Computed values

[TPSSh] Rb2Sn2AsBi [P3m1]: computed band gap = 0.51 eV
[MS-B86bl] hexagonal Pd₄Co₅Ni [P-6m2]: magnetic moment = 1.13 μB/atom
[HSE06] AgSc4AlSe8 [P-42m]: lattice constant a = 5.997 Å, lattice constant c = 11.46 Å, density = 3.812 g/cm³, mean distance to the nearest neighbour = 2.490 Å, shortest distance from Ag to its first shell of neighbours = 2.677 Å, longest distance from Ag to its first shell of neighbours = 2.677 Å
[r2SCAN] orthorhombic Be₈ZrTa₃ [Fmmm]: density = 8.242 g/cm³, mean distance to the nearest neighbour = 2.260 Å, lattice constant a = 6.106 Å, lattice constant b = 7.339 Å, lattice constant c = 12.70 Å, mean distance from the Zr site to its 12 nearest neighbours = 2.636 Å
[r2SCAN+D3(BJ)] triclinic C₈H₆BrN₃O₂ [P-1], at 1 GPa (remark: without LO-TO splitting): highest zone-center phonon = 3195 cm-1
[PBEsol] tetragonal Nb₅Mn₄Co [P4/mmm]: volume = 13.9 Å³/atom
[r2SCAN0] orthorhombic Cs₂CdClI₃ [Immm]: computed smallest direct gap = 4.074 eV
[r2SCAN+rVV10] trigonal HfTaS₃Te [P3m1] (remark: doubtful): density of states within about 0.2 eV of the Fermi level = 0.460 states/eV per atom
[PBEsol+DMFT] tetragonal ZrRe₂Pd₉ [P4/mmm]: largest lasting moment of a d shell in the paramagnet = 0.048 μB, largest instantaneous moment of a d shell = 0.795 μB, mass enhancement of the quasiparticles = 1.020
[PBEsol] CrPt6Bi [P4/mmm] (remark: doubtful): magnetocrystalline anisotropy (positive for an easy axis) = 0.292 meV/atom
[r2SCAN] rhombohedral Cd₃Be₅Te₈ [R3m] (remark: doubtful): electron effective mass = 0.23 m_e
[HSE06] davemaoite (monocalcium silicate) [Pm-3m], [001] axis strained uniaxially by -1.5%: density = 4.264 g/cm³, mean distance to the nearest neighbour = 1.923 Å, shortest distance from Si to its first shell of neighbours = 1.758 Å, longest distance from Si to its first shell of neighbours = 1.793 Å, mean transverse strain = 0.472 % [expt.: unstrained CaSiO3 (perovskite, Pm-3m): density = 4.25 g/cm³]
[MS-PBEl] hexagonal Mg₂NiAl [P6₃/mmc], [1-100] axis strained uniaxially by +0.75%: density of states within about 0.2 eV of the Fermi level = 0.343 states/eV per atom
[HSE06] tetragonal KTiF₂Cl₂ [P4/mmm]: computed band gap = 0.00 eV
[r2SCAN] NaGeBiTe3 [P3m1]: hole mass (harmonic mean over directions) = 0.464 m_e
[HSE06] CrBrI2 [Cmcm] (remark: not the ground state; doubtful: it includes the strain energy of another functional's geometry): energy relative to the Ama2 structure = -4.03 meV/atom
[PET-OMat-S (machine-learned potential)] monoclinic PdPtBi₂O₈ [P2/m]: shear modulus (Hill average) = 60.58 GPa, Young's modulus (Hill average) = 160.2 GPa, Poisson's ratio (Hill average) = 0.322, longitudinal speed of sound in a polycrystal = 5.131 km/s, transverse speed of sound in a polycrystal = 2.628 km/s, elastic Debye temperature = 369.3 K
[PBEsol] orthorhombic HgZn₂SeTe₂ [C222]: formation energy = -0.25 eV/atom
[r2SCAN+D3(BJ)] monoclinic C₅FeO₅ [C2/c], at 1 GPa (remark: doubtful: two programs disagree under rVV10): electron effective mass = 3.62 m_e
[rev-vdW-DF2] trigonal VMo₄S₄Se₆ [P3m1]: formation energy = -0.63 eV/atom
[r2SCAN] rhombohedral In₄Ga₂AlP₇ [R3m], [1-100] axis strained uniaxially by +1%: volume = 23.5 Å³/atom
[r2SCAN] tetragonal Hf₂CrNi [P4/mmm], using the Hf₂CrPt cell parameters: longitudinal speed of sound in a polycrystal = 3.822 km/s, transverse speed of sound in a polycrystal = 1.933 km/s, elastic Debye temperature = 249.6 K
[MACE-MPA-0 (machine-learned potential)] rhombohedral Bi₂RuAlO₆ [R-3], under biaxial strain of +1% in the (0001) plane: energy relative to the unstrained cell = 2.123 meV/atom, mean in-plane stress, positive in tension = 2.779 GPa
[HSE06] tetragonal IrAgNi₂Al₄ [I4mm]: computed band gap = 0.00 eV
[HSE06] KNaSrCaI6 [R3]: computed smallest direct gap = 4.956 eV
[r2SCAN] tetragonal Ni₂CoCuIn₈ [P422]: bulk modulus = 80 GPa
[r2SCAN] monoclinic SbP (antimony monophosphide) [C2/m], at 2 GPa: volume = 26.2 Å³/atom
[PBEsol+SOC] monoclinic TiPtTe₄ [P2/m]: density of states within about 0.2 eV of the Fermi level = 0.667 states/eV per atom
[r2SCAN] hexagonal Ti₂GeN [P6₃/mmc]: lattice constant a = 3.029 Å, lattice constant c = 12.87 Å, density = 5.922 g/cm³, mean distance to the nearest neighbour = 2.248 Å
[PBEsol] monoclinic Nb₂Co₇ [C2/m], at 10 GPa: computed band gap = 0.00 eV
[GW (G0W0 from PBE)] B2 IrAl [Pm-3m], +1.5% biaxial strain in the (111) plane: computed band gap = 0.00 eV
[r2SCAN] monoclinic Rb₂Se₅ [C2/m], using the K₂Se₅ cell parameters: electron effective mass = 0.50 m_e